DFT results

compound	space group	method	formation energy [eV per atom]
PtRb2Cl4	P4/mmm	r2SCAN+rVV10	-1.62